Calculated properties

- Al₅P₄As (I4̄m2): GGA-PBEsol bulk modulus K 84 GPa
- Pb₂SbAsO₄I₂ (Amm2): GGA-PBEsol (remark: doubtful: two programs disagree under PBEsol) effective mass of electrons 0.36 m_e